First-principles data

amorphous In-Zn oxide (In:Zn = 5:1), O atom (bonded to 2 In and 2 Zn; 3.13 Å from the defect) at an O vacancy holding one H (charge +1; as H on metal; the missing O was bonded to 4 In; nearest metals In at 2.0 Å, In at 2.4 Å, In at 2.4 Å, In at 2.9 Å and In at 3.4 Å) / DFT (r2SCAN) (remark: such values missed their lab check; a learned potential made the glass) / ¹⁷O QCC (C_Q) -2.12 MHz / quadrupolar asymmetry 0.43
VSi2 (space group P6222), randomly placed Si vacancies, 12.2 per 100 lattice sites, or 18% of the Si sites, begun with parallel moments / LDA on PBEsol geometries (remark: the lattice partly rebuilt itself on relaxing; a cell changed shape, which a film might not allow) / electronic density of states at the Fermi energy, N(EF) 0.62 states/(eV atom)
fluorine substituting for oxygen in amorphous indium gallium zinc oxide (In:Ga:Zn = 3:1:1), mean over sites / DFT (r2SCAN) (remark: a learned potential made the glass; not checked against measurements; a lower hop is often missed; one hop doesn't show how mobile it is) / lowest barrier to a single site-to-site hop of F, q = +1 1.51 eV
ferroelectric TaLiO₃, Cu at an interstitial site / DFT (r2SCAN) (remark: the guest may have taken a host atom's site) / Q_Bader(Cu), q = +3 1.47 e / Q_Bader(Cu), q = +2 1.25 e / Q_Bader(Cu), q = +1 0.80 e
wurtzite ZnO (space group P63mc), Ir on Zn's site, in its lowest form at each charge / DFT (r2SCAN) (remark: not checked against measurements) / ε(+2/+1) − Ev 0.70 eV / pressure coefficient of ε(+2/+1) − EV -16 meV/GPa / d(EC − ET)/dp, +2/+1 level 26 meV/GPa
gaseous Hf(CF3)(NMe2)3⁺, doublet, rearranged, cation of: tris(dimethylamido)(trifluoromethyl)hafnium / ωB97X-D3(BJ) / Hf Hirshfeld charge 0.74 e / Hirshfeld spin population ρ_spin(Hf) -0.01
bare (001) surface of monoclinic HfO₂, surface Hf atom (bonded to 6 O; 0.8 Å below the adsorbate-free surface's top heavy atom) beside intact adsorbed BF3, coverage 0.95 per nm² / HSE06 ΔSCF on r2SCAN+rVV10 geometries (remark: its lab check passed, but had no case like this; the surface is metastable, as it has a lower form; partly dissociated, with a bond stretched by over 18%; at best metastable, as a reacted form is lower; a bond of the surface opens; less sure for a transition metal in a compound) / Hf 4f7/2 chemical shift referenced to the substrate's own Hf 4f7/2 line 0.08 eV
slab of Ge(111) whose top-layer atoms are each capped with one Cl, etch step F(g) → F (on the site's own Ge), with none of the surface's bonds parted (the first reaction of F• near the Ge-Ge back bond of (*Ge)3GeCl), 1.25 nm² cell / r2SCAN+rVV10 (remark: a state is metallic, and so sensitive to the k-mesh; the etchant has already bound at the start; the saddle may be that of another motion) / change in outward dipole moment per cell from the initial surface to the transition state -0.09 e Å / TS Hirshfeld charge (reacting Ge atom) 0.17 e / TS Hirshfeld charge (reacting F atom) -0.23 e
non-crystalline In-Ga oxide of metal composition In:Ga = 1:1, In atom (bonded to 6 O and 1 H; to 6 O without the defect; 2.02 Å from the defect) at an O vacancy with one H 3.2 Å away (charge -1; as H on metal; the missing O was bonded to 1 In and 2 Ga; the metals nearest to the vacant site are In at 1.7 Å, Ga at 1.7 Å, Ga at 2.2 Å, Ga at 2.6 Å and Ga at 3.5 Å) / DFT (r2SCAN) (remark: not checked against measurements; a learned potential made the glass; metals trap two of the electrons, and in HSE06 such forms are almost never as stable as charge +1; includes a lasting rearrangement of the glass; without the cell's charged background, about 0.2 eV higher per unit of positive charge; with the core hole its sign may differ) / ΔEB(In 1s, initial state) with respect to the pristine-film In average -0.02 eV / In 1s binding energy shift in the initial-state approximation, relative to the same atom without the defect 0.07 eV
gas-phase formation of HfH₃Cl and AlH₂Cl from HfH₂Cl₂ and AlH₃ via ligand exchange / collision-limit rate theory on r2SCAN-D4//ωB97X-D3(BJ) (remark: not checked against measurements; no saddle was found, and the real rate may be far lower; the pair may be trapped as a complex) / log10 of an upper bound on the high-pressure-limit rate coefficient in cm³ molecule⁻¹ s⁻¹ at 100 °C -17.1 / log10 of an upper bound on the high-pressure-limit rate coefficient in cm³ molecule⁻¹ s⁻¹ at 200 °C -15.3 / log10 of an upper bound on the high-pressure-limit rate coefficient in cm³ molecule⁻¹ s⁻¹ at 300 °C -14.1 / log10 of an upper bound on the high-pressure-limit rate coefficient in cm³ molecule⁻¹ s⁻¹ at 400 °C -13.3
amorphous In-Ga-Zn-O (In:Ga:Zn = 2:1:2), O atom (neighbours Zn at 1.96 Å (which has 4 O), Zn at 2.09 Å (4 O), In at 2.18 Å (5 O), In at 2.20 Å (5 O)), defect-free, quenched sample 5, 1 eV broadening, energy scale calibrated to ZnO's measured peak / LAK with a full core hole on r2SCAN geometries (remark: not checked against measurements; a learned potential made the glass) / oxygen K-edge photoabsorption cross section at peak 1 of 3 0.76 Mb / O K-edge absorption cross section at the 2nd of 3 peaks 0.82 Mb / oxygen K-edge X-ray absorption cross section at peak 3 of 3 0.79 Mb
non-crystalline Ga-Zn oxide of metal composition Ga:Zn = 1:1, O atom (bonded to 3 Zn at 1.88 to 1.94 Å), defect-free, quenched sample 8 / HSE06 on r2SCAN geometries (remark: such values missed their lab check; a learned potential made the glass) / ¹⁷O QCC (C_Q) 5.80 MHz
BeSe (space group F4̄3m), in tension along [111], other stresses relaxed / HSE06 on r2SCAN geometries (remark: the same calculation in r2SCAN missed its lab check) / theoretical tensile strength (estimated at the strain of the r2SCAN stress peak) 13.2 GPa
TaN (space group P6̄2m), Ag dopant on a Ta site, the lowest of the inequivalent sites, rich limits set by the pure elements or spontaneous vacancies, ignoring other compounds / PBEsol on r2SCAN geometries (remark: not checked against measurements; may not be converged with the cell's size) / dissolution energy of Ag from bulk Ag (Ta-rich) 4.45 eV / dissolution energy of Ag from bulk Ag (N-rich) 1.76 eV
(2×1) Si₀.₅Ge₀.₅(100) with one hydrogen atom chemisorbed on each atom of the surface dimers, etch step (*Si)GeH3 + H(g) → *Si• + GeH4(g) (H• breaking the last Ge-Si back bond, from the Ge side; once the site has reacted with 2 H2), at a site with one Ge that starts bonded to H at 1.53, H at 1.53, H at 1.54 and Si at 2.40 Å, whose 2.40 Å bond breaks, 1.22 nm² cell / HSE06-D3(BJ)//r2SCAN+rVV10 (remark: its k-points omit Γ, so the gap may be too wide; one random arrangement of the alloy) / theoretical initial thin-slab band gap including surface states 2.21 eV / energy of the highest occupied state of the initial slab, referenced to vacuum -5.32 eV / lowest unoccupied level of the slab relative to the vacuum level before reaction -3.11 eV
MgCl₂(101̄4) slab, reaction Mg* + 2 Cl* + SMe2(g) → Mg vacancy + MgCl2(SMe2)(g) at a top Mg atom (originally bonded to 5 Cl), 1.56 nm² cell / RPBE//r2SCAN+rVV10 (remark: not checked against measurements) / ΔE_rxn per atom removed (overall reaction) 1.27 eV